| formula | space group | system | method | remark | result |
|---|---|---|---|---|---|
| Ge | Fd-3m | perfect screw dislocation, Burgers vector 1/2⟨110⟩, line along ⟨110⟩, core structure: shuffle set, in the middle of a six-membered ring, dipole array with cores 19 Å apart | r2SCAN | not checked against measurements; the cell has little or no gap, so it may not be converged | minimum bond angle in the dislocation core 92 degrees; θ_max at the core 128 degrees |
| (CH₃)₃CN adlayer on the Si-terminated NbSi₂ (10-12) facet | - | 1.53 nm² surface supercell | rev-vdW-DF2 | not checked against measurements; the surface itself rearranges; at best metastable in rev-vdW-DF2; may be far too high, as forms that rebuild the surface were set aside | average formation energy per adsorbate at a coverage of 5.2 nm⁻², relative to gas-phase CH₄, NH₃ and H₂ 3.64 eV |
| hydrogenated amorphous silicon carbonitride (SiCN:H) with 21% H (modelled as Si46N32C26H28) | - | one H2O molecule, at one cell's bottleneck, in a ring of 11 Si, 5 C and 6 N atoms, centred 1.71 Å from the nearest atom of the undisturbed glass, closest contact H to H 1.60 Å, at the transition state | r²SCAN+rVV10 | the glass is a bond-switching model; for the intact gas, which may also react with the glass | harmonic vibrational frequency of the guest's highest mode with the glass atoms frozen 3700 cm⁻¹; ω_harm of the guest (2nd highest mode, fixed host) 3370 cm⁻¹; 3rd highest harmonic vibrational wavenumber of the guest in the rigid glass 1620 cm⁻¹; rigid-host harmonic frequency ω of guest mode 4 (in descending order of frequency) 700 cm⁻¹; rigid-host harmonic frequency ω of guest mode 5 (in descending order of frequency) 510 cm⁻¹; rigid-host harmonic frequency ω of guest mode 6 (in descending order of frequency) 360 cm⁻¹ |
| amorphous HfO₂ film between (0001)-oriented ruthenium electrodes | - | O vacancy (2.2 Å into the amorphous HfO2 from the electrode's outer plane; nearest its centre are O at 1.6 Å, Hf at 2.0 Å and O at 2.1 Å) in a stack | PBEsol on r²SCAN geometries | atoms' shifts narrowly missed their lab check; one small model of the interface; the stack has a lower, rebuilt form; includes a wider rearrangement of the stack | initial-state O 1s binding energy shift due to the defect, for a single atom 1.6 Å from the defect centre -0.18 eV; initial-state Hf 4f binding energy shift due to the defect, for a single atom 2.0 Å from the defect centre 0.23 eV; initial-state O 1s binding energy shift due to the defect, for a single atom 2.1 Å from the defect centre 0.46 eV; initial-state Hf 4f binding energy shift due to the defect, for a single atom 2.2 Å from the defect centre -0.19 eV; initial-state Ru 3d binding energy shift due to the defect, for a single atom 2.2 Å from the defect centre -0.31 eV; initial-state O 1s binding energy shift due to the defect, for a single atom 2.6 Å from the defect centre 0.11 eV |
| amorphous HfO2 with 6.7 OH per nm² | - | Mo(C6H6)2 adsorbed, 1.19 nm² cell | transition-state theory on rev-vdW-DF2//r²SCAN+rVV10 | not checked against measurements; a structure isn't fully relaxed; one patch of a glass that a learned potential made | Arrhenius E_a for molecular desorption at 250 °C 0.83 eV; base-10 logarithm of the rate constant for desorption of the intact molecule in s⁻¹ at 150 °C 6.5; base-10 logarithm of the rate constant for desorption of the intact molecule in s⁻¹ at 250 °C 8.4; base-10 logarithm of the rate constant for desorption of the intact molecule in s⁻¹ at 350 °C 9.7; base-10 logarithm of the rate constant for desorption of the intact molecule in s⁻¹ at 450 °C 10.6 |
| 4H-SiC | P6₃mc | Al-vacancy pair (Al_Si–V_C), 4H polytype, charge -2, spin 1/2, on the hexagonal site of Si and the quasi-cubic site of C, about Cs symmetry, nucleus: Si with 4 C at 1.87 to 1.90 Å, 3.13 Å from the atom with the most spin, mean of 2 alike | r²SCAN on HSE06 geometries | - | Voronoi spin population of the atom 0.015 electrons |
| gaseous GeFBr2 | - | name: dibromofluorogermyl radical | binary-encounter-Bethe (BEB) theory on Hartree-Fock orbitals with an ωB97M-V threshold | not checked against measurements | total ionization cross section at an incident electron energy of 70 eV 11.1 Å²; total ionization cross section at an incident electron energy of 100 eV 10.6 Å²; total ionization cross section at an incident electron energy of 200 eV 8.23 Å²; total ionization cross section at an incident electron energy of 500 eV 4.77 Å²; total ionization cross section at an incident electron energy of 1000 eV 2.87 Å² |
| amorphous indium zinc oxide with an atomic In:Zn ratio of 2:1 | - | In atom (neighbours O at 2.13, 2.13, 2.17, 2.21, 2.23 and 2.45 Å; nearest metal In at 3.13 Å; 2.57 Å from the defect) at interstitial H (charge 0; as H on metal; nearest metals Zn at 1.8 Å, Zn at 1.9 Å, Zn at 2.4 Å, In at 2.6 Å and In at 2.9 Å) | HSE06 on r²SCAN geometries | a learned potential made the glass; the structure isn't a minimum in HSE06; this method's Ga and In couplings were 30 to 70% too small in two measured radicals; the isotropic part lacks core polarization; this form is never the stable one in HSE06 | Fermi contact term for ¹¹⁵In -54.9 MHz; smallest-magnitude principal value of the ¹¹⁵In hyperfine tensor -52.2 MHz; second-strongest principal hyperfine coupling to the indium-115 nucleus -55.4 MHz; strongest principal hyperfine coupling to the indium-115 nucleus -57.1 MHz |